Simulation summary

Nb2WMo2 (I4/mmm), (101) surface, 6.3 Å film / DFT (PBE) / mean nearest-neighbor separation: 2.596 Å / slab thickness between the outermost nuclei: 5.245 Å / shortest interatomic distance d$_{min}$: 2.544 Å
rock-salt KCl (Fm-3m), (110) surface, 13.5 Å film / DFT (PBE) (remark: doubtful) / mean nearest-neighbor separation: 3.114 Å